Compound & Space group & Case & Method & Remark & γ_surf [J/m²] & experimental value \\
\hline
NiAl (10-10) surface & R-3m & slab thickness = 8.7 Å & SevenNet-l3i5 (machine-learned potential) & - & 1.47 & - \\
In2AlP3 (010) surface & Imm2 & slab thickness = 18.2 Å & PET-OMAD-S (machine-learned potential) & - & 0.73 & - \\
PbSnSe2 (100) surface & P4/nmm & slab thickness = 8.7 Å & r²SCAN & doubtful: it includes the strain energy of another functional's geometry & 0.24 & - \\
CdO & F-43m & (110) surface, 7.3 Å film & PET-OMat-S (machine-learned potential) & - & 0.71 & CdO (Fm-3m): mean surface energy = 0.5 J/m² (rough surface enthalpy from heat of dissolution of powder, heat of solution calorimetry) \\